Relaxed structures from a DFT study of SiHI2 adsorbed on Ru/Si-terminated CsCl-type RuSi(110) precovered with 10.3 Si per nm²

They can include metastable forms and reference structures, such as a clean host or a free molecule. Learned potentials proposed many of the starting structures, and made any amorphous part.

A slab (HI2Ru32Si43), relaxed in rev-vdW-DF2 with the first 32 atoms held:
78
Lattice="10.1525 0 0 -3.3842 9.5719 0 0 0 25" pbc="T T F"
Ru 0.846 1.196 6
Si 3.384 1.196 6
Ru 5.922 1.196 6
Si 8.46 1.196 6
Si 0 3.59 6
Ru 2.538 3.59 6
Si 5.076 3.59 6
Ru 7.614 3.59 6
Ru -0.846 5.982 6
Si 1.692 5.982 6
Ru 4.23 5.982 6
Si 6.768 5.982 6
Si -1.692 8.375 6
Ru 0.846 8.375 6
Si 3.384 8.375 6
Ru 5.922 8.375 6
Si 0 0 8.072
Ru 2.538 0 8.072
Si 5.076 0 8.072
Ru 7.614 0 8.072
Ru -0.846 2.393 8.072
Si 1.692 2.393 8.072
Ru 4.23 2.393 8.072
Si 6.768 2.393 8.072
Si -1.692 4.786 8.072
Ru 0.846 4.786 8.072
Si 3.384 4.786 8.072
Ru 5.922 4.786 8.072
Ru -2.538 7.179 8.072
Si 0 7.179 8.072
Ru 2.538 7.179 8.072
Si 5.076 7.179 8.072
Ru 0.848 1.191 10.117
Ru 2.534 3.606 10.119
Ru 7.623 3.583 10.144
Ru 0.846 8.389 10.138
Ru 5.925 8.357 10.113
Si 3.369 1.228 10.16
Ru 5.924 1.201 10.15
Si 8.476 1.169 10.157
Si 0.025 3.577 10.155
Si 5.066 3.61 10.16
Ru -0.837 5.971 10.154
Si 1.712 5.978 10.173
Ru 4.218 5.987 10.156
Si 6.741 5.983 10.163
Si -1.724 8.383 10.153
Si 3.398 8.359 10.155
Si 5.052 0.001 12.138
Si 6.808 2.39 12.136
Si 8.437 4.757 12.135
Si -0.03 7.253 12.089
Ru 2.49 0.041 12.222
Ru -0.785 2.348 12.213
Si 1.726 2.43 12.23
Ru 4.189 2.458 12.194
Ru 0.911 4.762 12.239
Ru 7.569 7.196 12.209
Ru 4.276 9.496 12.182
Si 6.746 9.532 12.21
Si 3.397 4.809 12.345
Ru 5.886 4.806 12.256
Ru 2.53 7.145 12.289
Si 5.058 7.145 12.326
Si 0.946 6.365 14.145
Si 4.234 1 14.215
Si 7.595 1.361 14.23
Si -0.573 4.233 14.202
Si 5.737 3.091 14.253
Si 7.4 5.493 14.291
Si -1.25 7.584 14.267
Si 2.744 8.896 14.255
Si 1.968 0.378 14.637
Si -0.275 1.917 14.631
I 3.496 4.524 16.32
Si 1.659 6.197 16.374
H 2.201 7.45 16.975
I -0.225 5.503 17.822

A slab (HI2Ru32Si43), relaxed in rev-vdW-DF2 with the first 32 atoms held:
78
Lattice="10.1525 0 0 -3.3842 9.5719 0 0 0 25" pbc="T T F"
Ru 0.846 1.196 6
Si 3.384 1.196 6
Ru 5.922 1.196 6
Si 8.46 1.196 6
Si 0 3.59 6
Ru 2.538 3.59 6
Si 5.076 3.59 6
Ru 7.614 3.59 6
Ru -0.846 5.982 6
Si 1.692 5.982 6
Ru 4.23 5.982 6
Si 6.768 5.982 6
Si -1.692 8.375 6
Ru 0.846 8.375 6
Si 3.384 8.375 6
Ru 5.922 8.375 6
Si 0 0 8.072
Ru 2.538 0 8.072
Si 5.076 0 8.072
Ru 7.614 0 8.072
Ru -0.846 2.393 8.072
Si 1.692 2.393 8.072
Ru 4.23 2.393 8.072
Si 6.768 2.393 8.072
Si -1.692 4.786 8.072
Ru 0.846 4.786 8.072
Si 3.384 4.786 8.072
Ru 5.922 4.786 8.072
Ru -2.538 7.179 8.072
Si 0 7.179 8.072
Ru 2.538 7.179 8.072
Si 5.076 7.179 8.072
Ru 0.848 1.195 10.112
Ru 2.541 3.597 10.111
Ru 4.241 5.975 10.133
Ru 0.82 8.394 10.125
Ru 5.916 8.37 10.111
Si 3.366 1.223 10.155
Ru 5.932 1.195 10.157
Si 8.476 1.173 10.162
Si 0.027 3.583 10.162
Si 5.064 3.611 10.157
Ru 7.62 3.585 10.153
Ru -0.841 5.974 10.157
Si 1.721 5.977 10.166
Si 6.744 5.987 10.157
Si -1.723 8.383 10.155
Si 3.399 8.35 10.166
Si 6.796 2.403 12.141
Si 8.46 4.756 12.141
Si -0.004 7.244 12.13
Si 1.629 9.554 12.13
Ru 2.476 0.044 12.225
Ru -0.778 2.345 12.214
Si 1.722 2.445 12.214
Ru 4.192 2.444 12.198
Ru 0.928 4.779 12.218
Ru 2.543 7.175 12.185
Ru 7.553 7.198 12.198
Ru 4.264 9.497 12.218
Si 6.729 9.526 12.215
Ru 5.882 4.814 12.272
Si 3.4 4.827 12.386
Si 5.043 7.151 12.386
Si 4.221 1.067 14.241
Si 7.629 1.488 14.239
Si -0.552 4.277 14.239
Si 0.835 6.314 14.233
Si -1.291 7.63 14.241
Si 2.785 9.073 14.233
Si 5.722 3.182 14.267
Si 7.368 5.509 14.267
Si 1.961 0.408 14.639
Si -0.235 1.961 14.637
Si 2.673 7.083 15.604
I 3.121 4.474 16.009
I 5.282 7.532 16.009
H 2.141 7.459 16.952

A slab (HI2Ru32Si43), relaxed in rev-vdW-DF2 with the first 32 atoms held:
78
Lattice="10.1525 0 0 -3.3842 9.5719 0 0 0 25" pbc="T T F"
Ru 0.846 1.196 6
Si 3.384 1.196 6
Ru 5.922 1.196 6
Si 8.46 1.196 6
Si 0 3.59 6
Ru 2.538 3.59 6
Si 5.076 3.59 6
Ru 7.614 3.59 6
Ru -0.846 5.982 6
Si 1.692 5.982 6
Ru 4.23 5.982 6
Si 6.768 5.982 6
Si -1.692 8.375 6
Ru 0.846 8.375 6
Si 3.384 8.375 6
Ru 5.922 8.375 6
Si 0 0 8.072
Ru 2.538 0 8.072
Si 5.076 0 8.072
Ru 7.614 0 8.072
Ru -0.846 2.393 8.072
Si 1.692 2.393 8.072
Ru 4.23 2.393 8.072
Si 6.768 2.393 8.072
Si -1.692 4.786 8.072
Ru 0.846 4.786 8.072
Si 3.384 4.786 8.072
Ru 5.922 4.786 8.072
Ru -2.538 7.179 8.072
Si 0 7.179 8.072
Ru 2.538 7.179 8.072
Si 5.076 7.179 8.072
Ru 0.846 1.192 10.117
Ru 2.532 3.608 10.118
Ru 7.625 3.579 10.144
Ru 4.22 5.989 10.15
Ru 0.844 8.391 10.134
Ru 5.929 8.356 10.119
Si 3.369 1.23 10.161
Ru 5.924 1.202 10.153
Si 8.474 1.168 10.162
Si 0.023 3.575 10.156
Si 5.067 3.609 10.16
Ru -0.839 5.97 10.155
Si 1.711 5.978 10.166
Si 6.743 5.984 10.168
Si -1.722 8.382 10.155
Si 3.401 8.362 10.153
Si 5.045 0.009 12.138
Si 6.804 2.39 12.147
Si 8.441 4.753 12.138
Si -0.024 7.248 12.086
Ru 2.49 0.039 12.218
Ru -0.788 2.347 12.216
Si 1.72 2.423 12.22
Ru 4.181 2.464 12.198
Ru 0.914 4.761 12.244
Ru 5.892 4.805 12.244
Ru 7.577 7.192 12.224
Ru 4.272 9.495 12.189
Si 6.744 9.529 12.215
Si 3.403 4.824 12.316
Si 5.059 7.142 12.343
Ru 2.525 7.156 12.266
Si 0.989 6.371 14.142
Si 4.23 1.011 14.221
Si 7.568 1.345 14.245
Si -0.564 4.222 14.197
Si 5.729 3.101 14.266
Si 7.41 5.495 14.293
Si -1.215 7.576 14.278
Si 2.716 8.886 14.26
Si 1.972 0.366 14.636
Si -0.296 1.898 14.631
I 4.301 6.024 16.267
Si 1.82 6.09 16.326
H 1.403 4.8 16.954
I 0.949 7.885 17.781

A slab (HI2Ru32Si43), relaxed in rev-vdW-DF2 with the first 32 atoms held:
78
Lattice="10.1525 0 0 -3.3842 9.5719 0 0 0 25" pbc="T T F"
Ru 0.846 1.196 6
Si 3.384 1.196 6
Ru 5.922 1.196 6
Si 8.46 1.196 6
Si 0 3.59 6
Ru 2.538 3.59 6
Si 5.076 3.59 6
Ru 7.614 3.59 6
Ru -0.846 5.982 6
Si 1.692 5.982 6
Ru 4.23 5.982 6
Si 6.768 5.982 6
Si -1.692 8.375 6
Ru 0.846 8.375 6
Si 3.384 8.375 6
Ru 5.922 8.375 6
Si 0 0 8.072
Ru 2.538 0 8.072
Si 5.076 0 8.072
Ru 7.614 0 8.072
Ru -0.846 2.393 8.072
Si 1.692 2.393 8.072
Ru 4.23 2.393 8.072
Si 6.768 2.393 8.072
Si -1.692 4.786 8.072
Ru 0.846 4.786 8.072
Si 3.384 4.786 8.072
Ru 5.922 4.786 8.072
Ru -2.538 7.179 8.072
Si 0 7.179 8.072
Ru 2.538 7.179 8.072
Si 5.076 7.179 8.072
Ru 0.848 1.191 10.116
Ru 2.532 3.607 10.118
Ru 7.625 3.58 10.143
Ru 4.222 5.986 10.146
Ru 0.839 8.393 10.133
Ru 5.928 8.356 10.119
Si 3.369 1.229 10.161
Ru 5.925 1.201 10.154
Si 8.474 1.167 10.16
Si 0.023 3.576 10.156
Si 5.068 3.61 10.158
Ru -0.836 5.969 10.159
Si 1.71 5.976 10.167
Si 6.744 5.983 10.167
Si -1.722 8.382 10.156
Si 3.4 8.361 10.154
Si 5.041 0.008 12.137
Si 6.803 2.394 12.145
Si 8.445 4.749 12.14
Si -0.022 7.255 12.094
Ru 2.488 0.043 12.223
Ru -0.791 2.342 12.209
Si 1.719 2.423 12.222
Ru 4.183 2.466 12.198
Ru 0.92 4.755 12.249
Ru 5.897 4.808 12.242
Ru 7.576 7.194 12.225
Ru 4.27 9.489 12.193
Si 6.741 9.528 12.212
Si 3.409 4.829 12.319
Si 5.055 7.14 12.345
Ru 2.521 7.154 12.25
Si 0.981 6.366 14.143
Si 4.231 1.016 14.22
Si 7.573 1.358 14.24
Si -0.563 4.234 14.212
Si 5.733 3.108 14.268
Si 7.407 5.494 14.293
Si -1.224 7.59 14.272
Si 2.724 8.891 14.25
Si 1.968 0.382 14.64
Si -0.295 1.913 14.623
I 4.348 6.091 16.235
Si 1.89 6.455 16.313
H 1.599 7.736 17.021
I 0.869 4.687 17.733

A slab (HI2Ru32Si43), relaxed in rev-vdW-DF2 with the first 32 atoms held:
78
Lattice="10.1525 0 0 -3.3842 9.5719 0 0 0 25" pbc="T T F"
Ru 0.846 1.196 6
Si 3.384 1.196 6
Ru 5.922 1.196 6
Si 8.46 1.196 6
Si 0 3.59 6
Ru 2.538 3.59 6
Si 5.076 3.59 6
Ru 7.614 3.59 6
Ru -0.846 5.982 6
Si 1.692 5.982 6
Ru 4.23 5.982 6
Si 6.768 5.982 6
Si -1.692 8.375 6
Ru 0.846 8.375 6
Si 3.384 8.375 6
Ru 5.922 8.375 6
Si 0 0 8.072
Ru 2.538 0 8.072
Si 5.076 0 8.072
Ru 7.614 0 8.072
Ru -0.846 2.393 8.072
Si 1.692 2.393 8.072
Ru 4.23 2.393 8.072
Si 6.768 2.393 8.072
Si -1.692 4.786 8.072
Ru 0.846 4.786 8.072
Si 3.384 4.786 8.072
Ru 5.922 4.786 8.072
Ru -2.538 7.179 8.072
Si 0 7.179 8.072
Ru 2.538 7.179 8.072
Si 5.076 7.179 8.072
Ru 0.834 1.213 10.128
Si 3.361 1.223 10.145
Ru 5.923 1.205 10.145
Ru 2.546 3.612 10.11
Si 1.707 5.988 10.146
Ru 0.837 8.378 10.132
Si 3.39 8.357 10.145
Ru 5.912 8.373 10.114
Si 8.477 1.178 10.154
Si 0.031 3.587 10.165
Si 5.061 3.596 10.162
Ru 7.607 3.6 10.155
Ru -0.851 5.968 10.158
Ru 4.284 5.957 10.243
Si 6.763 6.003 10.154
Si -1.725 8.383 10.153
Si 6.803 2.427 12.089
Si 8.421 4.755 12.135
Si -0.003 7.208 12.133
Si 1.653 9.564 12.119
Ru 2.484 0.029 12.184
Si 1.719 2.434 12.244
Ru 4.174 2.44 12.182
Ru 0.919 4.772 12.2
Ru 7.541 7.189 12.185
Ru 4.256 9.538 12.187
Si 6.728 9.52 12.239
Ru -0.802 2.368 12.259
Si 3.336 4.789 12.272
Ru 2.561 7.181 12.263
Si 5.066 7.244 12.349
Ru 5.724 4.894 12.895
Si 4.21 0.898 14.217
Si 7.673 1.339 14.204
Si 5.724 2.815 14.203
Si -0.405 4.246 14.185
Si -1.184 7.662 14.228
Si 2.723 8.829 14.242
Si 7.672 5.588 14.298
Si 1.053 6.458 14.255
Si 1.925 0.414 14.606
Si -0.23 1.94 14.697
Si 4.734 5.516 14.931
H 3.243 5.504 15.151
I 5.372 7.636 16.158
I 5.199 3.799 16.886
